Compound	Space group	System	Method	Remark	Result
orthorhombic AuCaInMg	Cmc2$_1$	-	DFT (LDA)	-	near-Fermi-level density of states (DOS, window half-width ≈ 0.2 eV) 0.425 states/eV per atom
hcp cobalt	P6$_3$/mmc	(0001) surface plane, thickness t = 6.0 Å	LDA (VWN)	-	near-Fermi-level density of states (DOS, window half-width ≈ 0.2 eV) 1.208 states/eV per atom; spin polarization near E$_F$ -72.02 %; highest spin moment of any atom 1.671 μ_B
Au$_5$Cu	-	(100) film, thickness t ≈ 10 Å	BEEF-vdW	doubtful	near-Fermi-level density of states (DOS, window half-width ≈ 0.2 eV) 0.333 states/eV per atom
hexagonal Pd$_6$SiSn$_2$	P-62m	-	hybrid DFT (HSE06)	-	near-Fermi-level density of states (DOS, window half-width ≈ 0.2 eV) 0.189 states/eV per atom
tetragonal Au$_4$CaCd$_2$	I4/mmm	(100) surface plane, thickness t = 10.6 Å	DFT-PBEsol	doubtful	near-Fermi-level density of states (DOS, window half-width ≈ 0.2 eV) 0.381 states/eV per atom
orthorhombic NiPY$_2$	Amm2	(010) surface plane, thickness t = 11.6 Å	DFT (r2SCAN)	-	near-Fermi-level density of states (DOS, window half-width ≈ 0.2 eV) 0.871 states/eV per atom
CaInLaZn	-	(110) film, thickness of about 8 Å, with substitution of the outermost Ca by Ba	DFT (r2SCAN)	doubtful	near-Fermi-level density of states (DOS, window half-width ≈ 0.2 eV) 0.556 states/eV per atom
monoclinic IrSi$_2$Ti$_2$	C2/m	(010) surface plane, thickness t = 5.8 Å	hybrid DFT (HSE06)	-	near-Fermi-level density of states (DOS, window half-width ≈ 0.2 eV) 0.666 states/eV per atom
tetragonal AlPd$_2$	I4/mmm	-	HISS	-	near-Fermi-level density of states (DOS, window half-width ≈ 0.2 eV) 0.247 states/eV per atom; average Fermi velocity 9.788 10⁵ m/s
monoclinic Ca$_2$Pd$_6$Sb	C2/m	(110) surface plane, thickness t = 9.7 Å	DFT-PBEsol	-	near-Fermi-level density of states (DOS, window half-width ≈ 0.2 eV) 0.477 states/eV per atom
LiNi2Si	Fm-3m	-	DFT (r2SCAN)	-	near-Fermi-level density of states (DOS, window half-width ≈ 0.2 eV) 0.569 states/eV per atom; average Fermi velocity 5.150 10⁵ m/s
orthorhombic CePtZn	Pnma	(001) surface plane, thickness t = 4.0 Å	DFT-PBEsol	-	near-Fermi-level density of states (DOS, window half-width ≈ 0.2 eV) 2.763 states/eV per atom; spin polarization near E$_F$ 71.14 %; highest spin moment of any atom 0.870 μ_B
Ti2Cr2C3	C2/m	-	OFR2	-	near-Fermi-level density of states (DOS, window half-width ≈ 0.2 eV) 0.677 states/eV per atom
Ir5Pt	Cmmm	(100) surface, 3.8 Å film	vdW-DF-cx	-	near-Fermi-level density of states (DOS, window half-width ≈ 0.2 eV) 1.830 states/eV per atom
tetragonal Ba$_2$S$_2$Se$_2$Ta	I4/mmm	(100) surface plane, thickness t = 11.9 Å	v2-sregTM	-	near-Fermi-level density of states (DOS, window half-width ≈ 0.2 eV) 0.449 states/eV per atom
tetragonal AgNiPt$_4$	P4/mmm	(110) surface plane, thickness t = 5.8 Å	DFT-PBEsol	-	near-Fermi-level density of states (DOS, window half-width ≈ 0.2 eV) 1.550 states/eV per atom; spin polarization near E$_F$ -21.56 %; highest spin moment of any atom 0.684 μ_B
CoGaGe	F-43m	(110) surface, 11.8 Å film	DFT (r2SCAN)	-	near-Fermi-level density of states (DOS, window half-width ≈ 0.2 eV) 0.640 states/eV per atom
Hf2MnRh	Fm-3m	-	DFT-PBEsol	-	near-Fermi-level density of states (DOS, window half-width ≈ 0.2 eV) 0.408 states/eV per atom; average Fermi velocity 3.386 10⁵ m/s
trigonal C$_2$Hf$_2$NTa	P3m1	-	DFT (r2SCAN)	-	near-Fermi-level density of states (DOS, window half-width ≈ 0.2 eV) 0.249 states/eV per atom
CaRuNiSi2	I-4m2	(100) surface, 5.9 Å film	BLYP	-	near-Fermi-level density of states (DOS, window half-width ≈ 0.2 eV) 0.650 states/eV per atom
Nb$_4$W$_3$	-	(0001) film, ~13 Å thick ({111} of the parent cubic lattice), outermost W replaced by Mo	mBEEF	doubtful	near-Fermi-level density of states (DOS, window half-width ≈ 0.2 eV) 0.767 states/eV per atom
Al$_2$CoY	-	(001) film, thickness of about 14 Å, with substitution of the outermost Al by Ge	HISS	-	near-Fermi-level density of states (DOS, window half-width ≈ 0.2 eV) 0.397 states/eV per atom
tetragonal IrPd$_3$	I4/mmm	-	hybrid DFT (HSE06)	-	near-Fermi-level density of states (DOS, window half-width ≈ 0.2 eV) 0.910 states/eV per atom; average Fermi velocity 3.833 10⁵ m/s
rhombohedral GeNiSr$_2$	R3m	(11-20) surface plane, thickness t = 4.2 Å	hybrid DFT (HSE06)	-	near-Fermi-level density of states (DOS, window half-width ≈ 0.2 eV) 0.835 states/eV per atom